{"formula": "amorphous InGaZnO₄ surface with 6.9 OH groups per nm²", "case": "band of the symmetric C-H stretch of CH3 bonded to C (2 modes per cell) at the reacting site before the step O-H* + O-SiH2(NEt2)* → (O)2SiH2* + HNEt2 (earlier: SiH2(NEt2)2 binds at O-H and loses NEt2 as HNEt2), A_cell = 1.2 nm²", "xc": "rev-vdW-DF2", "remark": "such values missed their lab check in r2SCAN+rVV10; one small patch, and a learned potential made the glass", "mean harmonic wavenumber weighted by IR intensity [cm⁻¹]": 2939}
{"formula": "initially clean Al(111) with 14.5 F atoms added per nm²", "case": "recoil ejection of F from the surface, topmost F, bonded to 1 surface Al atom, initial velocity along the outward normal, 0.83 nm² supercell, T = 0 K", "xc": "DFT-r2SCAN", "remark": "this method missed its lab check on differences between elements' cohesive energies", "unrelaxed removal energy of neutral F (all atoms fixed) [eV]": 7.05}
{"formula": "(111)-oriented bixbyite Y₂O₃ with a hydroxylated surface (bridging OH: 3.1 nm⁻²)", "case": "band of the umbrella of CH3 bonded to Si (3 modes per cell) at the reacting site after the step O-H* + SiMe3(NMe2) → O-SiMe3* + HNMe2, A_cell = 1.9 nm²", "xc": "DFT-PBEsol", "remark": "not checked against measurements; the product may have lower forms", "infrared intensity per cell for polarization perpendicular to the surface [km/mol]": 25}
{"formula": "decomposition of adsorbed Pt(CH₂)(CH₃)(CO)₂ to adsorbed Pt(CH₃)(CO)₂ and adsorbed CH₂ on the Pt(111) surface", "xc": "harmonic transition-state theory on RPBE//rev-vdW-DF2", "remark": "a bond is so stretched that an adsorbate may be little more than its pieces; a ligand is bound by another atom than usual; the barrier may be far too high, as the path may not begin at the reactant's lowest pose", "log₁₀ of the forward rate constant k_f (s⁻¹) at 200 °C": 6.0, "log₁₀ of the forward rate constant k_f (s⁻¹) at 300 °C": 7.4, "log₁₀ of the forward rate constant k_f (s⁻¹) at 400 °C": 8.3}